| Formula | Functional | Remark | std. dev. over void-side sites of the effective correlation energy U [eV] |
|---|---|---|---|
| (O2)_i in a-InGaO (In:Ga = 1:5) | DD-PBE0 | a learned potential made the glass; not checked against measurements, and a related check on crystals missed | 0.37 |